Compound	Symmetry	Theory	Net moment [μB/atom]
Mn₃Co₄Ge	P4/mmm, #123	DFT (r2SCAN)	1.63
Ta₄₄WB₉₀	C2/m, #12	DFT (r2SCAN)	0.00